Simulation summary

compound; system; theory; remark; shortest bond from adsorbate Al to surface Ni [Å]; shortest bond from adsorbate Al to surface Al [Å]; shortest bond from adsorbate O to surface Al [Å]; shortest bond from adsorbate Cl to surface Al [Å]; C-C bond length within the adsorbate [Å]; Al-O bond length within the adsorbate [Å]
Al(dmap)Cl2 adsorbed on Al/Ni-terminated NiAl(110); dmap: 1-dimethylamino-2-propoxide; rev-vdW-DF2; an adsorbate has partly split; 2.40; 3.00; 1.89; 2.31; 1.52; 1.90